Task: estimate the r2SCAN result for MgRh4Zn3 (R-3m, No. 166).
Answer: unscreened Drude plasma energy 6.37 eV, minimum Drude plasma frequency over polarization directions 6.22 eV, lowest plasmon energy 15.97 eV, Q_LSP (−ε′/ε″) at 633 nm 0.25, absorptance averaged over the solar spectrum in the opaque limit 34 % and daylight transmittance of a 10 nm film 35 %